Simulation summary

Compound & Symmetry & Theory & Bulk modulus [GPa] \\
\hline
Nd₃B₂N₄ & Immm & DFT-PBEsol & 160 \\